Simulation summary

With HSE06 on r2SCAN geometries, we obtain for a Ga atom (neighbours O at 1.87, 1.87, 1.89 and 1.92 Å; nearest metal Ga at 2.90 Å; 3.04 Å from the defect) at an O vacancy holding one H (charge 0; as H on metal; the missing O was bonded to 3 Ga; nearest metals Ga at 1.9 Å, Ga at 2.0 Å, Ga at 3.0 Å, Ga at 3.0 Å and Ga at 3.0 Å) in Ga₂O₃ in the amorphous state (remark: not checked against measurements; a learned potential made the glass; this method's Ga and In couplings were 30 to 70% too small in two measured radicals; the isotropic part lacks core polarization; this form is never the stable one in HSE06) a ⁶⁹Ga isotropic hyperfine coupling constant of 38.7 MHz, a smallest-magnitude principal value of the ⁶⁹Ga hyperfine tensor of 36.3 MHz, a principal ⁶⁹Ga hyperfine coupling constant of intermediate magnitude of 37.1 MHz and a principal value of A(⁶⁹Ga) with the largest magnitude of 42.5 MHz. With ωB97M-V//ωB97X-D3(BJ), we obtain for the gas-phase conversion of Rh(acac)(cod) to RhH(SiHCl₂)(acac)(cod) via oxidative addition of SiH₂Cl₂ (acac: acetylacetonate, cod: 1,5-cyclooctadiene) (remark: this method missed its lab check on activation energies) an enthalpy barrier at 298 K with respect to the free reactants on the singlet potential energy surface of 5.7 kJ mol⁻¹. With HSE06 ΔSCF on r2SCAN geometries, we obtain for a Zn atom (neighbours O at 1.88, 1.91 and 2.00 Å; H at 1.80 Å; nearest metal In at 3.05 Å; 1.8 Å from the defect) at an O vacancy holding two H (charge +2; as one H on metal and a hydroxyl; the missing O was bonded to 1 In, 1 Ga and 2 Zn; nearest metals In at 2.0 Å, Zn at 2.2 Å, Zn at 2.4 Å, Ga at 2.6 Å and Zn at 3.5 Å) in a-In–Ga–Zn–O with cation ratio In:Ga:Zn = 1:1:2 (remark: not checked against measurements; a learned potential made the glass; includes a lasting rearrangement of the glass; without the cell's charged background, about 0.2 eV higher per unit of positive charge) a Zn 2p core-level binding energy shift relative to the Zn average in the defect-free film of 0.55 eV. Calculations on the gas-phase DEA reaction ZrO(OH)₂ + e⁻ → Zr(OH)₂⁻ + O with CCSD(T)//ωB97X-D3(BJ) (remark: not checked against measurements) yield a thermodynamic energy threshold E_thr at 0 K of 6.87 eV.